Computed values

1. AlIn₄N₃As₂ (Cm, monoclinic): PET-OMAD-S (machine-learned potential) heat of formation -0.14 eV/atom
2. Rb2SnSeTe (P21/m): BLYP (remark: doubtful: it includes the strain energy of another functional's geometry) heat of formation -0.98 eV/atom
3. Ga₃Ni₁₂Ru (P4/mmm, tetragonal): r2SCAN meta-GGA heat of formation -0.19 eV/atom
4. VHf₂S₄Se₂ (Cm, monoclinic): rev-vdW-DF2 heat of formation -1.31 eV/atom
5. BiBa₂KO₅ (Immm, orthorhombic): MACE-MPA-0 (machine-learned potential) heat of formation -1.99 eV/atom
6. InB₄P₄Sb (R3m, rhombohedral): DFT (PBEsol) heat of formation -0.03 eV/atom
7. Bi₄Mg₂CaSrCs₄ (Ama2, orthorhombic): r2SCAN meta-GGA heat of formation -0.75 eV/atom
8. GaCrMn₂O₆ (R3, rhombohedral): r2SCAN meta-GGA heat of formation -2.16 eV/atom